Simulation summary

When an oxygen interstitial in ordered Ga₀.₈₇₅Al₀.₁₂₅As (space group #216) (ordered phase of the alloy) is calculated with DFT-HSE06, the distance between O and its nearest neighbor Al in the 0 charge state is 1.70 Å and the distance between O and its nearest neighbor Al in the -2 charge state is 1.84 Å.